First-principles data

## monoclinic Cl4LiTl (C2/m, No. 12)
PET-OMat-S+D3(BJ) (machine-learned potential) results
heat of formation: -1.34 eV atom⁻¹

## trigonal S4Se3Sn2TeZr2 (P3m1, No. 156), 2/2 SL
rev-vdW-DF2 results
heat of formation: -0.93 eV atom⁻¹

## orthorhombic As2Ga3InNP (Pmm2, No. 25), 1/1 SL
DFT (PBEsol) results
heat of formation: -0.15 eV atom⁻¹

## tetragonal CoIr4Ni2Pt (P-4m2, No. 115), 1/1 SL
AM05 results
remark: doubtful: it includes the strain energy of another functional's geometry
heat of formation: 0.01 eV atom⁻¹